Simulation summary

At the HSE06 on r²SCAN+rVV10 geometries level, B-doped layered hexagonal AlN (8.33% of cation sites, layers held flat) (epitaxially strained to the (0001) plane of the wurtzite phase at -2% biaxial strain, single Al<sub>44</sub>B<sub>4</sub>N<sub>48</sub> SQS) (remark: this method missed its lab check) shows a computed band gap E<sub>g</sub> (counting any defect levels) of 5.2 eV. At the HSE06 hybrid DFT level, (La, Nb) co-doped monoclinic Hf<sub>0.5</sub>Zr<sub>0.5</sub>O<sub>2</sub> (P21/c) with 12.5% La and 12.5% Nb on the cation sites (relaxed lattice parameters and positions (zero stress), one Hf<sub>12</sub>Zr<sub>12</sub>La<sub>4</sub>Nb<sub>4</sub>O<sub>64</sub> SQS, no configurational averaging) (remark: not checked against measurements) shows a computed band gap E<sub>g</sub> (counting any defect levels) of 4.5 eV. At the HSE06 on r²SCAN+rVV10 geometries level, AlN in the sodium chloride structure with Ca occupying 8.33% of the cation positions and O occupying 8.33% of the anion positions (relaxed lattice parameters and positions (zero stress), one Al<sub>44</sub>Ca<sub>4</sub>N<sub>44</sub>O<sub>4</sub> SQS, no configurational averaging) (remark: this method missed its lab check) shows a computed band gap E<sub>g</sub> (counting any defect levels) of 5.2 eV. According to HSE06 on r²SCAN+rVV10 geometries, rutile-structured TiO<sub>2</sub> with 2 aluminum substituted for titanium and 1 missing oxygen atom per 8 formula units ((001) layer lattice-matched by strain to RuO<sub>2</sub>, lowest in energy of the arrangements tried, Cm space group) (remark: not checked against measurements) has a computed band gap E<sub>g</sub> of 3.9 eV. According to GGA-PBEsol, rutile-structured TiO<sub>2</sub> with 4 aluminum substituted for titanium and 2 missing oxygen atoms per 12 formula units (one quasi-random cell, stress-free, space group Pm) (remark: not checked against measurements) has a computed band gap E<sub>g</sub> of 2.1 eV. According to r²SCAN+rVV10, polar orthorhombic (Pca21) Hf<sub>0.5</sub>Zr<sub>0.5</sub>O<sub>2</sub> with La on 12.5% of the cation sites and Ta on 12.5% of the cation sites (relaxed lattice parameters and positions (zero stress), one Hf<sub>12</sub>Zr<sub>12</sub>La<sub>4</sub>Ta<sub>4</sub>O<sub>64</sub> SQS, no configurational averaging) (remark: not checked against measurements; the polar phase is strongly distorted) has a computed band gap E<sub>g</sub> (counting any defect levels) of 4.2 eV. At the DFT-LDA level, perovskite SrSnO3 ((001) film at +2% biaxial strain, space group Pnma) (remark: not checked against measurements) shows a computed band gap E<sub>g</sub> of 2.0 eV. At the r²SCAN+rVV10 level, the 180° domain wall on (010) in polar orthorhombic (Pca21) HfO2 (with the tetragonal pattern kept and the polar layers in register, strained across the polar axis by 0% along a and -1.5% along b) (remark: not checked against measurements) shows a computed band gap E<sub>g</sub> (of a single domain, on the supercell's k-mesh) of 5.0 eV, a computed band gap E<sub>g</sub> (with the walls, on the supercell's k-mesh) of 4.9 eV, a valence-band offset relative to a single domain of 0.14 eV and a conduction band offset relative to a single domain of 0.03 eV. According to r2SCAN meta-GGA, t-phase HfO<sub>2</sub> (P42/nmc) with 6.25% Ba (cation-site basis) and 3.12% compensating O vacancies (O-site basis) (relaxed lattice parameters and positions (zero stress), one Hf<sub>30</sub>Ba<sub>2</sub>O<sub>62</sub> SQS, no configurational averaging) (remark: not checked against measurements; the tetragonal cell is distorted, and is tetragonal only on average) has a computed band gap E<sub>g</sub> (counting any defect levels) of 4.8 eV. According to HSE06 on r²SCAN+rVV10 geometries, antipolar orthorhombic Pbca Hf<sub>0.75</sub>Zr<sub>0.25</sub>O<sub>2</sub> (relaxed lattice parameters and positions (zero stress), one Hf<sub>24</sub>Zr<sub>8</sub>O<sub>64</sub> SQS, no configurational averaging) has a computed band gap E<sub>g</sub> of 5.8 eV. According to HSE06 on r²SCAN+rVV10 geometries, Mg-doped antipolar orthorhombic Pbca HfO<sub>2</sub> with 6.25% Mg on the cation sites and 3.12% charge-compensating O vacancies on the O sites (relaxed lattice parameters and positions (zero stress), one Hf<sub>30</sub>Mg<sub>2</sub>O<sub>62</sub> SQS, no configurational averaging) (remark: not checked against measurements) has a computed band gap E<sub>g</sub> (counting any defect levels) of 5.6 eV. According to r²SCAN+rVV10, polar orthorhombic (Pca21) Hf0.25Zr0.75O2 with Sc on 6.25% of the cation sites and compensating vacancies on 1.56% of the O sites (stress-free, one quasi-random Zr23Hf7Sc2O63 cell) (remark: not checked against measurements) has a computed band gap E<sub>g</sub> (counting any defect levels) of 3.9 eV. According to r2SCAN meta-GGA, polar orthorhombic (Pca2_1) HfO<sub>2</sub>, Y on 12.5% of cation sites, Si on 6.25% of cation sites, compensating O vacancies on 3.12% of O sites (relaxed lattice parameters and positions (zero stress), one Hf<sub>26</sub>Y<sub>4</sub>Si<sub>2</sub>O<sub>62</sub> SQS, no configurational averaging) (remark: not checked against measurements; the polar phase is strongly distorted) has a computed band gap E<sub>g</sub> (counting any defect levels) of 4.6 eV. At the HSE06 on r²SCAN+rVV10 geometries level, zinc blende AlN with Ca on 16.7% of the cation sites and Si on 16.7% of the cation sites (stress-free, one quasi-random Al32Ca8Si8N48 cell) (remark: this method missed its lab check) shows a computed band gap E<sub>g</sub> (counting any defect levels) of 3.4 eV. According to DD-PBE0 on r²SCAN+rVV10 geometries, rutile TiO<sub>2</sub> with 1 Ti replaced by Be and 2 by Sb in a supercell of 8 formula units (lowest in energy of the arrangements tried, cell shape and volume relaxed, space group P1) (remark: not checked against measurements; the rutile cell is partly reconstructed) has a computed band gap E<sub>g</sub> of 3.5 eV. At the HSE06 hybrid DFT level, P42/nmc Hf<sub>0.5</sub>Zr<sub>0.5</sub>O<sub>2</sub> containing 6.25 cation% Al, 3.12 cation% Si and compensating vacancies on 1.56% of O sites (relaxed lattice parameters and positions (zero stress), one Zr<sub>15</sub>Hf<sub>14</sub>Al<sub>2</sub>SiO<sub>63</sub> SQS, no configurational averaging) (remark: not checked against measurements; the tetragonal cell is distorted, and is tetragonal only on average) shows a computed band gap E<sub>g</sub> (counting any defect levels) of 5.7 eV.